DFT results

We ran LAK on r2SCAN geometries on an In atom (with a share of the trapped electrons; neighbours O at 2.11, 2.14, 2.29, 2.37 and 2.38 Å; nearest metal In at 2.89 Å; 1.94 Å from the defect) at an O vacancy (charge 0; the missing O was bonded to 3 In; nearest metals In at 1.6 Å, In at 1.9 Å, In at 2.3 Å, In at 3.3 Å and In at 3.5 Å) in amorphous In-Ga oxide (In:Ga = 2:1) (remark: such values missed their lab check, which had only other elements; a learned potential made the glass) and found that its C_Q (e²qQ/h) of ¹¹⁵In is 288 MHz and its quadrupolar asymmetry is 0.67.

When an In atom (bonded to 5 O; to 6 O without the defect; 2.54 Å from the defect) at an O vacancy (charge +2; the missing O was bonded to 3 In; nearest metals In at 2.3 Å, In at 2.5 Å, In at 2.8 Å, In at 3.0 Å and In at 3.1 Å) in amorphous In-Ga-Zn oxide (In:Ga:Zn = 4:1:1) is calculated with LAK on r2SCAN geometries (remark: such values missed their lab check, which had only other elements; a learned potential made the glass), the C_Q (e²qQ/h) of ¹¹⁵In is 125 MHz.

We ran LAK on r2SCAN geometries on an In atom (bonded to 6 O; 3.60 Å from the defect) at an O vacancy with one H 2.6 Å away (charge -1; as H on metal; the missing O was bonded to 3 In; the metals nearest to the vacant site are In at 1.6 Å, In at 2.2 Å, In at 2.5 Å, In at 2.8 Å and Ga at 3.0 Å) in amorphous indium gallium oxide with an atomic In:Ga ratio of 3:1 (remark: such values missed their lab check, which had only other elements; a learned potential made the glass; it may ionize in a larger cell; metals trap two of the electrons, and in HSE06 such forms are almost never as stable as charge +1) and found that its C_Q (e²qQ/h) of ¹¹⁵In is -175 MHz.

We ran LAK on r2SCAN geometries on an In atom (bonded to 6 O; 2.92 Å from the defect) at interstitial H (charge -1; as a hydroxyl; nearest metals In at 2.5 Å, In at 2.6 Å, In at 2.7 Å, In at 2.8 Å and In at 2.9 Å) in glassy In2O3 (remark: such values missed their lab check, which had only other elements; a learned potential made the glass; it may ionize in a larger cell; metals trap two of the electrons, and in HSE06 such forms are almost never as stable as charge +1; includes a lasting rearrangement of the glass) and found that its C_Q (e²qQ/h) of ¹¹⁵In is -258 MHz.

When an In atom (bonded to 5 O; to 6 O without the defect; 2.51 Å from the defect) at an O vacancy (charge +2; the missing O was bonded to 2 In and 1 Ga; nearest metals In at 1.7 Å, Ga at 2.1 Å, In at 2.5 Å, Ga at 2.8 Å and Zn at 3.0 Å) in amorphous indium gallium zinc oxide with an atomic ratio of In:Ga:Zn = 2:3:1 is calculated with HSE06 on r2SCAN geometries (remark: such values missed their lab check, which had only other elements; a learned potential made the glass; includes a lasting rearrangement of the glass), the C_Q (e²qQ/h) of ¹¹⁵In is 346 MHz.

When an In atom (bonded to 5 O; to 6 O without the defect; 2.50 Å from the defect) at an O vacancy (charge +2; the missing O was bonded to 2 In, 1 Ga and 1 Zn; nearest metals Zn at 2.3 Å, In at 2.5 Å, In at 2.7 Å, Ga at 2.9 Å and In at 3.1 Å) in amorphous indium gallium zinc oxide with an atomic ratio of In:Ga:Zn = 3:1:1 is calculated with HSE06 on r2SCAN geometries (remark: such values missed their lab check, which had only other elements; a learned potential made the glass), the C_Q (e²qQ/h) of ¹¹⁵In is 281 MHz.

When an In atom (with a share of the trapped electrons; neighbours O at 2.02, 2.16 and 2.29 Å; nearest metal In at 2.89 Å; 2.79 Å from the defect) at interstitial H (charge -1; as a hydroxyl; nearest metals Zn at 2.6 Å, In at 2.6 Å, In at 2.7 Å, In at 2.8 Å and In at 2.8 Å) in amorphous indium zinc oxide with an atomic In:Zn ratio of 5:1 is calculated with HSE06 on r2SCAN geometries (remark: such values missed their lab check, which had only other elements; a learned potential made the glass; it may ionize in a larger cell; metals trap two of the electrons, and in HSE06 such forms are almost never as stable as charge +1; includes a lasting rearrangement of the glass), the C_Q (e²qQ/h) of ¹¹⁵In is -447 MHz and the quadrupolar asymmetry is 0.74.

When an In atom (bonded to 7 O; to 6 O without the defect; 3.15 Å from the defect) at an O vacancy with one H 3.0 Å away (charge +1; as H on metal; the missing O was bonded to 2 In and 2 Ga; the metals nearest to the vacant site are In at 2.2 Å, Ga at 2.4 Å, Ga at 2.4 Å, In at 2.8 Å and Ga at 3.4 Å) in amorphous indium gallium oxide with an atomic In:Ga ratio of 1:1 is calculated with r²SCAN (remark: such values missed their lab check, which had only other elements; a learned potential made the glass), the C_Q (e²qQ/h) of ¹¹⁵In is -229 MHz and the quadrupolar asymmetry is 0.54.

When an In atom (with a share of the trapped electrons; neighbours O at 2.17, 2.29, 2.31 and 2.34 Å; nearest metal Ga at 2.60 Å; 3.25 Å from the defect) at interstitial H (charge -1; as a hydroxyl; nearest metals Ga at 2.4 Å, Ga at 2.5 Å, Ga at 2.6 Å, Ga at 2.6 Å and In at 2.8 Å) in amorphous indium gallium oxide with an atomic In:Ga ratio of 1:2 is calculated with r²SCAN (remark: such values missed their lab check, which had only other elements; a learned potential made the glass; metals trap two of the electrons, and in HSE06 such forms are almost never as stable as charge +1; includes a lasting rearrangement of the glass), the C_Q (e²qQ/h) of ¹¹⁵In is -321 MHz and the quadrupolar asymmetry is 0.84.

We ran HSE06 on r2SCAN geometries on an In atom (bonded to 5 O and 1 H; to 6 O without the defect; 1.95 Å from the defect) at an O vacancy holding one H (charge -1; as H on metal; the missing O was bonded to 4 In; nearest metals In at 1.9 Å, In at 2.1 Å, In at 2.4 Å, In at 2.9 Å and Ga at 3.5 Å) in amorphous indium gallium zinc oxide with an atomic ratio of In:Ga:Zn = 3:2:1 (remark: such values missed their lab check, which had only other elements; a learned potential made the glass; it may ionize in a larger cell; metals trap two of the electrons, and in HSE06 such forms are almost never as stable as charge +1) and found that its C_Q (e²qQ/h) of ¹¹⁵In is 246 MHz.

When an In atom (bonded to 5 O; 2.84 Å from the defect) at an O vacancy (charge +2; the missing O was bonded to 3 In; nearest metals In at 2.1 Å, In at 2.5 Å, In at 2.8 Å, Zn at 3.0 Å and Zn at 3.3 Å) in amorphous In-Zn oxide (In:Zn = 2:1) is calculated with HSE06 on r2SCAN geometries (remark: such values missed their lab check, which had only other elements; a learned potential made the glass; includes a lasting rearrangement of the glass), the C_Q (e²qQ/h) of ¹¹⁵In is 224 MHz.